Calculated properties

Calculations on a neutral In vacancy in Sc2NiIn (P4/mmm) (32-atom cell, from the pure elements) with HSE06 hybrid DFT (remark: doubtful: it includes the strain energy of another functional's geometry) yield a ΔEf of 2.09 eV.

With HSE06 hybrid DFT, we obtain for the (112̄0) face of rubidium potassium beryllium arsenide Rb₂K₂BeAs₂ (R3̄m) (14.2 Å film) a γ_surf of 0.30 J/m².

With r2SCAN meta-GGA, we obtain for an arsenic-for-sulfur substitution in ordered BeS₀.₅Se₀.₅ (P4̄m2) (6.25% As) a total magnetization of the cell of 1 μB and a maximum local spin moment of 0.271 μB.

Calculations on a substitutional lanthanum impurity in W (Im3̄m) (3.12% La) with HSE06 hybrid DFT yield a density of states within about 0.4 eV of the Fermi energy of 0.348 states/eV per atom.

With r2SCAN meta-GGA, we obtain for Ag₇PdAl intermetallic (Imm2) an average volume per atom of 16.7 Å3/atom.

With DFT (PBEsol), we obtain for a neutral vacancy on the potassium sublattice (next to 6 I) in potassium gold iodide K₅AuI₄ (I4/mmm) (30-atom cell) a computed largest eigenvalue gap in the neighborhood of the Fermi level of 3.034 eV and a computed energy gap between occupied and unoccupied states of 0.000 eV.

With r2SCAN meta-GGA, we obtain for CaPo (Fm3̄m) a longitudinal acoustic velocity (polycrystalline average) of 3.347 km s⁻¹, a transverse sound velocity vt of the polycrystalline aggregate of 1.972 km s⁻¹ and an elastic-constant Debye temperature TD of 198.9 K.

Calculations on the (112̄0) face of FeCo₅Pd intermetallic (R3m) (5.1 Å film) with r2SCAN meta-GGA yield a computed electronic band gap of 0.00 eV.

With r2SCAN meta-GGA, we obtain for the chromium aluminum silicide Cr₄Al₁₃Si₄ (I4̄m2) a density of states within about 0.4 eV of the Fermi energy of 0.304 states/eV per atom, a spin polarisation near the Fermi level of 5.44 % and a maximum local spin moment of 0.577 μB.

Calculations on a copper-for-platinum substitution (next to 4 Pd and 8 Pt) in MoPt₆Pd intermetallic (P4/mmm) (1 in 24) with PBEsol+DMFT yield a maximum dynamically screened moment of a d shell in the paramagnetic state of 0.262 μB and a max. d-shell μ_inst of 1.811 μB.

With TM, we obtain for a neutral Al vacancy (next to 6 Al, 4 Ir and 4 Ni) in Ir2RhNiAl4 (P4mm) (32-atom cell) a density of states within about 0.4 eV of the Fermi energy of 0.272 states/eV per atom.

With HSE06 hybrid DFT, we obtain for the (010) face of Ba₂Sr₃Pd intermetallic (Immm) (11.9 Å film) (remark: doubtful: it includes the strain energy of another functional's geometry) a γ_surf of 0.35 J/m².

Calculations on a film with its surfaces parallel to the (001) planes of hafnium niobium germanide HfNb₂Ge (about 8 Å thick (on the ordered crystal's own axes), with Ta for the outermost Nb) with BEEF-vdW yield an electron work function of 4.50 eV.

Calculations on rock-salt InN with vdW-DF3-opt2 yield a Poisson's ratio (Voigt–Reuss–Hill average) of 0.250, a longitudinal acoustic velocity (polycrystalline average) of 5.998 km s⁻¹, a transverse sound velocity vt of the polycrystalline aggregate of 3.464 km s⁻¹ and an elastic-constant Debye temperature TD of 490.1 K. Experimentally, InN (wurtzite, P63mc) has a Debye temperature of 660 K (calorimetric, calorimetry).

Calculations on MnNi₃ intermetallic (R3̄m) with PBEsol+DMFT yield a computed electronic band gap of 0.00 eV. Experimentally, MnNi3 (ordered fcc, Pm-3m) has a band gap of 0 eV (metallic, no gap).

With DFT (PBEsol), we obtain for CaNi4Ga8 (C2/m) a density of states within about 0.4 eV of the Fermi energy of 0.366 states/eV per atom.

With N12, we obtain for Mn₂Pd₃Cu intermetallic (P4/mmm) (remark: not the ground state) a total magnetic moment per atom of 1.45 μ_B/atom.

With RPA@r²SCAN, we obtain for PtS₃SeTe (P1) (remark: doubtful: it includes the strain energy of another functional's geometry) a mixing enthalpy with respect to C2/m PtTeSe₄ and C2/m PtTeS₄ of 3.869 meV atom⁻¹.

With r2SCAN meta-GGA, we obtain for a selenium-for-tellurium substitution in Ga₂S₂Te (I4₁md) (1 in 6) a cell length a of 7.099 Å, a c lattice constant of 10.27 Å, an average bond length at the dopant site (2 nearest neighbors) of 2.372 Å and a change in average atomic volume of -0.754 %.

With PBEsol+DMFT, we obtain for Cr₆IrRh intermetallic (Pm3̄) a maximum dynamically screened moment of a d shell in the paramagnetic state of 0.480 μB, a max. d-shell μ_inst of 2.079 μB and a ratio of the quasiparticle effective mass to the band mass of 1.464.

Calculations on the neutral hydrogen interstitial in Ir₃Ni₇ intermetallic (C2/m) (30-atom cell, Ir-rich) with mBEEF (remark: doubtful: it includes the strain energy of another functional's geometry) yield a ΔEf of 0.35 eV.

With rVV10+U, we obtain for PuI3 (Cmcm) a total magnetic moment per atom of 1.25 μ_B/atom.

With HSE06 hybrid DFT, we obtain for the (110) surface of IrCoAl2 (P4/mmm) (4.1 Å film) an electron work function of 4.72 eV.

With DFT-LDA, we obtain for the (112̄0) face of lanthanum copper sulfide LaCuS₂ (P3m1) (10.1 Å film) a computed electronic band gap of 1.42 eV.